DFT results

transition-state theory with Eckart tunneling on PW6B95-D3(BJ)//ωB97X-D3(BJ) run on protonolysis reaction MoI4 + (CH3)3CNH2 → Mo((CH3)3CNH)I3 + HI in the gas phase (remark: the same calculation in ωB97M-V missed its lab check on rates) finished: log₁₀ of the rate coefficient in cm³ molecule⁻¹ s⁻¹ at 100 °C in the high-pressure limit = -21.4, log₁₀ of the rate coefficient in cm³ molecule⁻¹ s⁻¹ at 200 °C in the high-pressure limit = -20.1, log₁₀ of the rate coefficient in cm³ molecule⁻¹ s⁻¹ at 300 °C in the high-pressure limit = -19.2, log₁₀ of the rate coefficient in cm³ molecule⁻¹ s⁻¹ at 400 °C in the high-pressure limit = -18.6
r2SCAN+rVV10 run on ZrCl4 adsorbate on fluorinated MgO(111), σ(bridging F) = 13.1 nm⁻², molecular adsorbate, areal density 1.09 nm⁻² finished: shortest nonbonded distance from Zr of the adsorbed species to F of the substrate surface = 3.56 Å, maximum change in Zr–Cl bond length upon adsorption = 0.002 Å